H-covered Ge(111) with one adatom bound to each topmost Ge, etch step (*Ge)SiH3 + H2O(g) → *GeH + SiH3(OH)(g) (H2O breaking the last Si-Ge back bond), 1.25 nm² cell | r2SCAN+rVV10 (remark: not checked against measurements) | pre-reaction adsorption energy (negative = favorable): -0.14 eV | reaction energy from separated reactants to separated products: -0.37 eV | reaction energy from separated reactants to adsorbed products: -0.58 eV | desorption energy E_des of the volatile product: 0.21 eV